Calculated properties

orthorhombic Cd2HgTe3 (Cmc21, orthorhombic), (010) surface, 11.9 Å thick film by DFT-PBEsol -> γ_surf 0.2 J/m2
cubic TiVCrMn (F-43m, cubic), (110) surface, 6.2 Å thick film by DFT (r2SCAN) (remark: doubtful) -> γ_surf 2.0 J/m2